With r2SCAN, we obtain for Ba4SnC3 in C2/m, No. 12 a ρ_calc of 4.50 g cm⁻³, an energy relative to competing phases of 14 meV per atom and a cohesion energy of 4.64 eV/atom.
With r2SCAN, we obtain for Sr5C2Te in Cmmm, No. 65 a ρ_calc of 3.91 g cm⁻³, an energy relative to competing phases of 471 meV per atom, a cohesion energy of 3.42 eV/atom and an electronic DOS g(E_F) of 0.34 per eV per atom.
With r2SCAN+rVV10, we obtain for Ti3CTe in C2/m a volume of 15.2 Å³ per atom.
Calculations on FeGaN2 in P3m1, No. 156 with HSE06 yield a theoretical minimum direct energy gap of 2.91 eV.